DFT results

Q: What does r²SCAN give for a Ru_Mo center in powellite (calcium molybdate) (site fraction 1/4)?
A: The substitution energy is 5.8 eV.